Simulation summary

O/Co(0001) (ferromagnetic), 2 O adatoms per cell (4.2 nm⁻²), the most weakly bound one in its preferred site while the rest remain adsorbed; rev-vdW-DF2; height h of O above the top atoms of the bare surface 1.20 Å; nearest O–Co separation 1.85 Å; distance from O to its nearest O neighbor in the adlayer 4.28 Å; net Bader charge of O -0.87 e; net change in the slab magnetic moment 0.0 Bohr magnetons